Simulation summary

Calculations on the Bi_Hf defect in ordered Hf₀.₂Ti₀.₈N [I4/mmm] (1 in 5) with DFT-LDA (remark: doubtful: it includes the strain energy of another functional's geometry) yield an energy of substitution of 9.52 eV. With DFT (PBEsol), we obtain for Cl substituting for S in Mg4STe3 [Pmm2] (1 in 4) an energy of substitution of 1.19 eV. Calculations on the H_O defect (2-fold site) in magnesium metavanadate [C2/m] (1 in 36) with DFT-LDA (remark: doubtful: it includes the strain energy of another functional's geometry) yield an energy of substitution of 3.84 eV. With OFR2, we obtain for the Cl_Te defect in ordered ScTe₀.₅Se₀.₅ [P6₃/mmc] (1 in 8) (remark: doubtful: it includes the strain energy of another functional's geometry) an energy of substitution of 0.41 eV. Calculations on V substituting for Ta (site 1 of 3) in Ta6MoC7 [C2/m] (1 in 18) with DFT (r2SCAN) yield an energy of substitution of 0.41 eV. Calculations on Ga substituting for Ni in L12 Ni3Sn [Pm-3m] (1 in 24) with hybrid DFT (HSE06) (remark: doubtful: it includes the strain energy of another functional's geometry) yield an energy of substitution of -0.38 eV. Calculations on the In_Zn defect in lithium niobate-type zinc metagermanate (1 in 8) with DFT (r2SCAN) (remark: doubtful) yield an energy of substitution of 1.56 eV. Calculations on the Pt_Pd defect (site 2 of 3) in La₂Pd₄Al₃Si [P4̄m2] (1 in 16) with hybrid DFT (HSE06) yield an energy of substitution of -0.53 eV. Calculations on the Pt_Pb defect (site 2 of 2) in lead(II,IV) oxide [Pbam] (1 in 12) with MACE-MPA-0 (machine-learned potential) yield an energy of substitution of 2.03 eV. With r2SCAN-L, we obtain for the Sb_Sn defect (site 3 of 3) in Au₅InSn₆ [P3̄m1] (1 in 18) (remark: doubtful: it includes the strain energy of another functional's geometry) an energy of substitution of 0.22 eV. Calculations on the F_N defect (next to 3 Ta and 3 V) in TaNbV₂N₄ [P6̄m2] (1 in 16) with DFT (PBEsol) yield an energy of substitution of 1.49 eV. Calculations on the I_Cl defect (2-fold site) in K₂NaIrCl₆ [I4/m] (1 in 18) with optPBE-vdW (remark: doubtful: it includes the strain energy of another functional's geometry) yield an energy of substitution of 0.89 eV. Calculations on the Zr_Ni defect in nickel aluminate [I4₁/amd] (1 in 4) with DFT (r2SCAN) (remark: doubtful: the cells may be in different spin or electronic states, so their differences needn't come from the stated change) yield an energy of substitution of -4.26 eV. Calculations on the Al_Pt defect in NbSnPtS₆ [P3m1] (1 in 4) with hybrid DFT (HSE06) (remark: doubtful: it includes the strain energy of another functional's geometry) yield an energy of substitution of -0.87 eV. With r2SCAN+rVV10, we obtain for the Ge_Sb defect in a sheet of ScSbSe₃ (1 in 4) an energy of substitution of 0.41 eV. With DFT-LDA, we obtain for the Bi_As defect (site 1 of 3) in Ca₂MnNi₃As₄ [C222] (1 in 12) (remark: doubtful: it includes the strain energy of another functional's geometry) an energy of substitution of 1.93 eV.